Calculated properties

Crystal, Space group, System, Method, Remark, Result
tetragonal Ca₅PdCu₄, "P4/mmm, no. 123", -, DFT (PBEsol), -, ΔHf -0.12 eV/atom
orthorhombic NbIr, "Pmma, no. 51", -, SCAN, -, "near-Fermi-level density of states (DOS, window half-width ≈ 0.4 eV) 0.795 states/eV per atom"
monoclinic La₂AgAs₂O, "C2/m, no. 12", -, DFT (PBEsol), -, average volume per atom 21.6 Å³/atom
tetragonal HfRhNiZn, "I4̄m2, no. 119", -, PET-OMat-S (machine-learned potential), -, G_VRH 54.40 GPa; VRH-averaged elastic modulus E 147.2 GPa; elastic stiffness coefficient c11 202.7 GPa; elastic stiffness coefficient c12 135.2 GPa; elastic stiffness coefficient c13 153.8 GPa; elastic stiffness coefficient c33 208.6 GPa
AgMnAuAsTe4, I-4, -, DFT (PBEsol), -, calculated energy band gap 0.00 eV
monoclinic Cd₆S₂SeTe₃, "Cm, no. 8", "+2% biaxial strain in the (001) plane, other dimensions held", DFT (PBEsol), doubtful: the gap is so narrow that the bands may be inverted, electron effective mass 0.05 m_0
Ti2Cu3, I4/mmm, +0.5% biaxial strain in the (001) plane, r2SCAN meta-GGA, -, "near-Fermi-level density of states (DOS, window half-width ≈ 0.2 eV) 0.541 states/eV per atom; spin polarization near EF -17.56 %; highest spin moment of any atom 0.512 μB"
orthorhombic Cs₂RbTaS₂Se₂, "Ccc2, no. 37", -, v2-sregTM, -, calculated energy band gap 2.64 eV
cubic WLi₆, "Fm3̄m, no. 225", -, DFT (PBEsol), "doubtful: a missing or small moment may come from starting with too little spin, or none", ΔHf 0.80 eV/atom
ScSiTe3, P-31m, -, DFT-LDA, -, compression modulus 29 GPa
hexagonal YRh₂Zn₃, "P6/mmm, no. 191", -, DFT-LDA, doubtful: it includes the strain energy of another functional's geometry, ΔHf -0.53 eV/atom
trigonal Sn₂Pb₂SSe₃, "P3m1, no. 156", -, MACE-MPA-0 (machine-learned potential), -, elastic stiffness coefficient c11 34.56 GPa; elastic stiffness coefficient c12 43.81 GPa; elastic stiffness coefficient c13 3.64 GPa; elastic stiffness coefficient c33 54.37 GPa; elastic stiffness coefficient c44 7.50 GPa
Fe3Al, Fm-3m, -0.75% uniaxial strain along [110], PBEsol+DMFT, -, maximum long-time d-shell magnetic moment in the paramagnetic phase 2.192 μB; max. instantaneous d moment 2.526 μB
rhombohedral cadmium metastannate, "R32, no. 155", -, PBEsol+D3(BJ), -, G_VRH 50.94 GPa; VRH-averaged elastic modulus E 137.7 GPa; elastic stiffness coefficient c11 253.3 GPa; elastic stiffness coefficient c12 157.8 GPa; elastic stiffness coefficient c13 103.0 GPa
AuGa3As2Se2, P-4m2, -, r²SCAN0, -, average volume per atom 23.3 Å³/atom
hexagonal Hf₂FeN, "P6₃/mmc, no. 194", -, HSE12s, -, magnetization M 0.35 μ_B/atom